WC run on WPt₂Ni (P4/mmm) (remark: doubtful: the smearing may have much effect on the result) finished: magnetic moment per atom = 0.0 Bohr magnetons per atom
PBEsol run on InGaP₂ (P3m1), at 1 gigapascals finished: min. optical phonon freq. at Γ (imag. as negative) = 59.18 cm-1, orientation-averaged phonon thermal conductivity at room temperature = 40.42 W m-1 K-1, lattice thermal conductivity perpendicular to the c axis at room temperature = 42.48 W m-1 K-1, phonon thermal conductivity along the c-axis at room temperature = 36.30 W m-1 K-1, κ_l,avg (300 K, no isotope scattering) = 41.61 W m-1 K-1